First-principles data

Compound	Symmetry	Case	Functional	Remark	Result
orthorhombic Si2CN4	Aea2	Cr_Si	HSE06	less sure for a partly filled d or f shell; the host's gap may be too narrow; this method missed its lab check	ε(+/0) − Ev 0.63 eV; Ec − ε(+/0) 5.15 eV; ε(0/−) − Ev 2.60 eV; Ec − ε(0/−) 3.18 eV
rutile (TiO2)	-	Fe_Ti, charge -1, spin 5/2, about D2h symmetry, nucleus: O with 2 Ti at 1.90 to 1.92 Å and 1 Fe at 2.00 Å, 2.0 Å from the atom with the most spin, mean of 4 alike	DD-PBE0 on HSE06 geometries	-	¹⁷O Fermi contact term -10.5 MHz; ¹⁷O dipolar hyperfine coupling T (A∥ = a_iso + 2T) -2.17 MHz; nuclear quadrupole coupling constant of ¹⁷O 1.66 MHz; spin density integrated over the atom's Voronoi cell 0.116 electrons
chlorine substituting for oxygen in amorphous gallium zinc oxide with Ga:Zn = 5:1	-	-	r2SCAN	a learned potential made the glass; not checked against measurements; a lower hop is often missed; one hop doesn't show how mobile it is	SD of the lowest hop barrier over sites, Cl hopping at charge +1 0.98 eV
orthorhombic (Pca2_1) Hf0.5Zr0.5O2(001) ferroelectric capacitor with N-terminated NbN(111) electrodes at zero bias	-	8 cation monolayers, chemically ordered, rocksalt NbN epitaxially strained to the ferroelectric, atomically sharp interfaces, monodomain, P referenced to the Fm-3m fluorite phase	TASK on r2SCAN+rVV10 geometries	the same calculation in HSE06 missed its lab check; an electrode reconstructed	hole Schottky barrier height with polarization pointing toward the interface 1.16 eV
an N vacancy with added S near the interface of Si3N4 on the polar faces of GaN	-	1.4 Å into the GaN from interface 1, the Ga face, (0001), of GaN against Si3N4	HSE06	one site in one model; not checked against measurements	passivation reaction energy (negative if exothermic) exchanging atoms with orthorhombic S8 (Fermi level at mid-gap of GaN) -1.75 eV; passivation reaction energy (negative if exothermic) from H2S, releasing H2 (Fermi level at mid-gap of GaN) -1.33 eV
a shorted capacitor of wurtzite Zn0.67Mg0.33O (0001) between Ta(110) electrodes	-	8 cation planes thick, ordered alloy with zigzag chains of the rarer cation, bcc Ta strained to fit the film, single domain	LDA on r2SCAN+rVV10 geometries	the same calculation in HSE06 missed its lab check; an interface reacted; carriers spilled into the film in r2SCAN+rVV10, so barriers and fields reflect a pinned band edge, not the interface	electron injection barrier at the electrode from which the polarization points away -0.47 eV; electron barrier height for polarization directed toward the interface -0.43 eV; Φp (P pointing away from the interface) 2.14 eV; hole Schottky barrier height with polarization pointing toward the interface 2.10 eV
BN	F-43m	C on B's site next to interstitial H, charge -1, spin 1/2, about Cs symmetry, nucleus: N with 3 B at 1.48 to 1.49 Å, 1.96 Å from the atom with the most spin	PBEsol on HSE06 geometries	this charge is never the stable one	¹⁴N isotropic hyperfine coupling constant 67.2 MHz; dipolar hyperfine coupling T of ¹⁴N (A∥ = A_iso + 2T) 12.8 MHz; ¹⁴N nuclear quadrupole coupling constant -1.26 MHz; spin density integrated over the atom's Voronoi cell 0.230 electrons
Ga-N bond breaking by acid hydrolysis (H3O⁺, aqueous) in the GaCl2(H2O)-NH2 cluster model of GaN	-	3 more waters included explicitly, 1 mol dm⁻³ etchant, proceeds by hydrolysis	r2SCAN-D4/SMD//B3LYP-D4	this method missed its lab check; includes the metal's uptake of water; the metal may hold too few waters	free energy of the pre-reaction complex with respect to the isolated reactants at 25 °C 11.7 kJ mol⁻¹
dissociation of adsorbed SiH(CH3)3 into adsorbed Si(CH3)3 and H on Mo(110) with 2.3 preadsorbed Cp ligands per nm²	-	1.75 nm² of surface per periodic cell	harmonic transition-state theory on optB88-vdW//rev-vdW-DF2	the same calculation in rev-vdW-DF2 missed its lab check on clean surfaces' barriers; an adsorbed state may be short-lived; may be too fast, as any rise to the separated fragments isn't counted	200 °C forward rate constant, log10(k/s⁻¹) 10.6; 300 °C forward rate constant, log10(k/s⁻¹) 10.8; 400 °C forward rate constant, log10(k/s⁻¹) 10.9
O-vacancy defect near the interface of an amorphous HfO2 film on amorphous In2O3	-	1.0 Å from interface 1 in a-HfO2, coordinated by 3 Hf and 1 In	HSE06	one site in one model; one charge is only metastable; not converged with the cell's size; a lower structure may be missing; this method missed its lab check	thermodynamic charge-state transition energy (+2/0) measured from the valence band top of amorphous HfO2 3.29 eV; energy from the +2/0 transition level up to the amorphous HfO2 CBM 2.26 eV
amorphous In-Zn oxide (In:Zn = 1:1)	-	O atom (bonded to 1 In and 3 Zn at 1.93 to 2.29 Å), defect-free, quenched sample 5	HSE06 on r2SCAN geometries	such values missed their lab check; a learned potential made the glass	¹⁷O NMR quadrupolar coupling parameter C_Q -2.77 MHz
Ge(100)-(2×1), with one H on each dimer atom	-	surface Ge atom (bonded to 3 Ge, and to C of the adsorbate; level with the adsorbate-free surface's top heavy atom) beside the adsorbed product of the step Ge-H* + ZnEt2 → Ge-Et* + ZnHEt, coverage 0.78 per nm²	r2SCAN on r2SCAN+rVV10 geometries	the product may have lower forms	Bader charge on Ge in the ground state 0.39 e; net Bader charge of the core-ionized germanium atom, core-hole charge included 0.05 e
monoclinic Ga2O3	-	Gd_Ga, octahedral Ga site, neutral charge state, defect concentration 1 × 10²⁰ cm⁻³, directionally averaged	HSE06 (partly with r2SCAN force constants) + T-matrix and Boltzmann transport	the same calculation in r2SCAN missed its lab check	κ_lat(200 K) 18.2 W/(m·K); κ_lat(400 K) 9.37 W/(m·K); κ_lat(600 K) 6.49 W/(m·K)
Pt(111) surface, no adsorbates or surface termination groups	-	reaction SiH2Cl* → SiH2* + Cl* (further dissociation; following SiH2Cl2 → SiH2Cl* + Cl*; the grafted Si is bonded to one Pt of the surface), cell cross-section 1.07 nm² parallel to the surface	transition-state theory on RPBE//r2SCAN+rVV10	not checked against measurements; its electronic state is in doubt	log10(k/s⁻¹) at 100 °C 5.4; log10(k/s⁻¹) at 200 °C 6.9; log10(k/s⁻¹) at 300 °C 7.8; log10(k/s⁻¹) at 400 °C 8.5
reaction SiCH3* → CH3* + Si* on Mo/Si-terminated tetragonal MoSi2(110)	-	-	harmonic transition-state theory on rev-vdW-DF2	this method missed its lab check on barriers	200 °C forward rate constant, log10(k/s⁻¹) 1.3; 300 °C forward rate constant, log10(k/s⁻¹) 3.2; 400 °C forward rate constant, log10(k/s⁻¹) 4.5; log10 of the site-normalized backward rate constant in s⁻¹ at unit coverages, 300 °C 8.1
gaseous TeH(NHtBu)	-	name: (tert-butylamido)hydridotellurium	ωB97M-V//ωB97X-D3(BJ)	not checked against measurements; the ion is at best metastable	adiabatic IE 7.53 eV
hexagonal La2O3(0001) hydroxylated to 10.0 OH groups/nm²	-	Cl atom (bonded to Hf; accepting an H bond from O) of intact adsorbed HfCl4, adsorbate coverage of 0.83 per nm²	r2SCAN on r2SCAN+rVV10 geometries	one of several forms of this termination; the surface is metastable, as it has a lower form; a bond of the surface opens	Bader charge on Cl in the ground state -0.69 e
BH3* → BH2* + H* on Ru(0001) precovered with 1.3 hfac nm⁻²	-	1.59 nm² cell, hfac: hexafluoroacetylacetonate	harmonic transition-state theory on r2SCAN+rVV10//rev-vdW-DF2	the same calculation in rev-vdW-DF2 missed its lab check on clean surfaces' barriers; any barrier to entering the layer is left out	common logarithm of the reaction probability per surface collision from the gas phase at 300 °C, layer blocking not included 0.0
HF2⁻-induced splitting of SiF3-OSi(OH)F2 (SiO2 model cluster) at its Si–O bond under aqueous conditions	-	1 M etchant, 3 more waters treated explicitly, associative channel	PBE0-D3(BJ)/SMD//B3LYP-D4	this method missed its lab check; the change with temperature is unreliable	lg(k/s⁻¹) per bond from Eyring theory at 80 °C and c(etchant) = 1 mol/L 8.2
(101)-oriented alpha-cristobalite SiO2 with 4.9 Q3 Si-OH surface sites per nm²	-	band of the C-O stretch of CO bonded to Ru (the lower in wavenumber of 2 such; one mode per cell) at the reacting site before the step O-Ru(C5H5)(CO)2* + H2O → O-Ru(OH)(CO)2* + CpH (earlier: RuCpEt(CO)2 binds at O-H and loses Et as C2H6), cell covering 1.6 square nanometres	r2SCAN+rVV10	-	mean internuclear distance r of the bonds taking part in the stretch 1.151 Å; Cartesian harmonic force constant k coupling the two atoms along their bond 100.0 eV/Å²
clean InP(001)-2×4 with mixed dimers	-	reaction Bi(CH3)3(g) → Bi(CH3)2* + CH3* (dissociative adsorption; Bi(CH3)2 goes to the In atom and CH3 to the P atom) at the two atoms of one dimer (bare In and bare P), calculated in a cell of 2.77 square nanometers	r2SCAN+rVV10	not checked against measurements	energy change on reactant adsorption (adsorbed minus separated) -0.62 eV; reaction energy relative to the separated reactants -1.34 eV
Cu_Ti in Ti5Si3(0001) (Si/Ti-terminated, site depth 3.8 Å)	-	-	rev-vdW-DF2	-	z(Cu) − z(top atoms of clean surface) -3.79 Å; off-center displacement of Cu 0.06 Å; shortest Cu–Si distance 2.54 Å; shortest Cu–Ti distance 2.60 Å; Bader charge on Cu -0.27 e; maximum host-atom displacement Δr_max 0.06 Å
Nb on Hf's site in a stack of amorphous HfO2 and amorphous SiO2 between TiN(001) electrodes with 1.7 more O per nm²	-	2.6 Å from the electrode's outer plane at interface 1 (with the amorphous HfO2), at a site bonded to 1 N + 6 O, 8.6×10¹³ per cm²	LAK	one site in one model; not checked against measurements	formation energy at the electrode's Fermi level (against bcc Nb and hcp Hf) 2.66 eV
AlN	-	Pd_Al, spin-polarized, total moment 1 μB at charge state +2 and 2 μB at charge state +1	DD-r2SCAN	-	ΔQ (+2/+1) 0.98 amu^½ Å; largest single-atom relaxation between charge states +2 and +1 0.11 Å
(110) slab in vacuum with 10 cation layers cleaved from bulk rock-salt ZnO (space group Fm-3m)	-	2×2 lateral supercell (A = 51 Å²), top and bottom surfaces each carrying 5 H2O	r2SCAN+rVV10	the same calculation in HSE06 missed its lab check; some molecules are loosely bound and turn easily; sensitive to the arrangement of H; the k-mesh can miss a band edge	ionization energy from the bulk VBM averaged over both surfaces 5.29 eV
an extra Be atom in fluorosilicate glass (SiOF) with 7% F	-	charge +2, mean over cells' lowest sites	r2SCAN	this method missed its lab check; the glass is a bond-switching model	dNN of Be 1.63 Å
chlorinated monoclinic HfO2(-111) with 2.3 terminal Cl per nm² and 6.9 bridging Cl per nm²	-	one impact of a neutral 50 eV Ar atom, incident along the normal, aimed at a point 0.1 Å from the highest Hf atom, on a line that passes 0.10 Å from Hf at the top and 1.27 Å from O 1.5 Å below the top, slab at 0 K, depths below the host's highest atom, negative above it	r2SCAN molecular dynamics	one trajectory, not a mean	Ek(projectile) at t = 26 fs 2.07 eV; Ek(projectile) at t = 33.8 fs 17.36 eV; Ek(projectile) at t = 40.7 fs 19.27 eV; Ek(projectile) at t = 47.4 fs 19.92 eV; Ek(projectile) at t = 60.6 fs 20.14 eV; Ek(projectile) at t = 67.1 fs 20.14 eV
monolayer Si2STe in the SnS structure, Si and S on top, Si and Te at the bottom	-	relaxed from a polar initial structure	PBEsol	not checked against measurements; another form is lower than the polar one	valence band maximum with respect to the top-surface vacuum level -4.137 eV; E_CBM − E_vac (top side) -3.707 eV
clean alpha-Al2O3 (1-102)	-	ordered monolayer of the thiol C18H38S (R-SH → RS* + H*, R = octadecyl, H* on a surface anion), molecules packed at 4.11 per nm², 1 to a cell	rev-vdW-DF2	this kind of calculation missed its lab check	z_max(molecules) − z_max(uncoated surface), excluding H atoms 17.7 Å
hexagonal TaB2	P6/mmm	C_i migration, along [001], the slowest diffusion direction	PBEsol + harmonic transition-state theory on rescaled r2SCAN geometries and vibrations	not checked against measurements; the real crystal is probably full of vacancies, unlike this ideal one; most of the impurity would be trapped at vacancies, so a measured diffusivity would be lower	log10 of the diffusion coefficient in m²/s at 100 °C -16.8; log10 of the diffusion coefficient in m²/s at 400 °C -12.3; log10 of the diffusion coefficient in m²/s at 800 °C -10.3; diffusion activation energy Q (from the slope of the Arrhenius plot at 400 °C) 0.74 eV; log10 of the diffusion pre-exponential factor D0 (m²/s) at 400 °C -6.7
SiH3Cl on Si-terminated PtSi(011) (cell axes b < a < c) pre-covered with 17.7 Pt/nm²	-	1.58 nm² of surface per periodic cell	optB88-vdW//rev-vdW-DF2	the same calculation in rev-vdW-DF2 missed its lab check on clean surfaces; an adsorbed state may be short-lived; it may split as it lands	adsorption energy, with more negative values meaning stronger binding -0.64 eV
GaAs	-	Vac_As-Si_As complex, charge -1, spin 1/2, about C1 symmetry, nucleus: Ga with 3 As at 2.48 to 2.49 Å, with the most spin	r2SCAN on HSE06 geometries	this charge is never the stable one	spin density integrated over the atom's Voronoi cell 0.398 electrons